Calculated properties

crystal & space group & case & functional & remark & result \\
\hline
InLaMgO6Si & I-4, No. 82 & - & RPA@r2SCAN & doubtful: the cell and its end members may not have kept one structure & mixing enthalpy with respect to I4/m MgLa2SiO6 and I4/m MgIn2SiO6 11.56 meV per atom \\
ordered Hf0.25Zr0.5Ti0.25N(110) & P4mm, No. 99 & thickness t = 9.0 Å & r2SCAN+SOC & - & vacuum work function 2.0 eV \\